Simulation summary

B2 NiMn, indium substituting for nickel (InNi), sublattice concentration 1/16 by r²SCAN => lattice constant a 2.949 Å, mean distance from the doped site to its 8 nearest neighbours 2.656 Å, change in volume per atom 3.026 %
tetragonal Ru-Pt-Ni-Al compound RuPtNi2Al2 (P4mm, #99), (110) surface, t_film = 5.9 Å by r²SCAN => calculated band gap 0.00 eV